Computed values

| crystal | symmetry | method | remark | ω$_{max}$(Γ) [1/cm] |
|---|---|---|---|---|
| Na2Te4O9 | P-1 | DFT (r2SCAN) | without LO-TO splitting | 820 |
| tetragonal Zn$_2$GeSiN$_4$ | I-42m | DFT (r2SCAN) | without LO-TO splitting | 788 |
| rhombohedral Eu$_2$BN$_2$Br | R-3m | PBEsol+U | without LO-TO splitting | 1728 |
| orthorhombic Sc$_2$Te | Pnma | DFT (r2SCAN) | without LO-TO splitting | 246 |